## Ba2SrWO6 [C2/m, #12]
DFT-r2SCAN results
volume per atom: 15.8 Å^3/atom

## Mn(C4H4N8)(OH)2·4H2O [P-1, #2]
r2SCAN+rVV10 results
formation enthalpy: -0.54 eV atom⁻¹

## C1b MnPtSb
the RPA on formation and cohesion (on r2SCAN's orbitals) results
remark: from α-Mn
RPA energy of formation ΔEf: -0.555 eV atom⁻¹

## NiMn2S4 [Fd-3m, #227]
DFT-r2SCAN results
theoretical electronic band gap: 0.00 eV